- Ag1 Au5 In6 Sn3 in P1, neutral tin-on-gold antisite defect (next to 1 Ag, 6 In and 1 Sn), cell size N_atoms = 30: PBEsol electronic density of states near the Fermi level (within about 0.4 eV) 0.334 states/eV per atom
- BaPbHf2O6 in Pmm2, N substituting for O (site 4 of 4), 16.7% N: r2SCAN (remark: doubtful) largest atomic spin magnetic moment 0.568 Bohr magnetons
- Ga1 Si2 Y2 in P4/mbm, tin-on-gallium substitution, sublattice concentration 1/6: r2SCAN unit cell dimension a 7.015 Å, c 4.232 Å, ⟨d_NN⟩ (dopant site, 4-fold coordination) 2.878 Å, relative variation of the volume per atom 1.240 %
- Br2 Cl4 Cs2 Hf1 (100) surface in C2/m, 6.4-Å-thick slab: r2SCAN ionisation energy 6.24 eV
- F1 Ga1 S1 in Pnnm, two-dimensional structure, 1L: HSE06+BSE lowest direct exciton binding energy 1.332 eV, energy of the lowest optically active exciton 3.770 eV
- Al3 Pt1 Rh1 Ru1 (010) surface in Amm2, 4.2-Å-thick slab: HSEsol electronic density of states near the Fermi level (within about 0.2 eV) 0.416 states/eV per atom
- Ni2 Pd5 (100) surface in I4/mmm, 4.0-Å-thick slab: r2SCAN+SOC electronic density of states near the Fermi level (within about 0.2 eV) 1.077 states/eV per atom, largest atomic spin magnetic moment 0.999 Bohr magnetons, max. abs. orbital moment on a single atom 0.064 Bohr magnetons
- AgAl, (100) film, about 9 Å thick ({110} on the underlying cubic axes), with Ga for the outermost Al: HSE06 (remark: doubtful) electronic density of states near the Fermi level (within about 0.2 eV) 0.345 states/eV per atom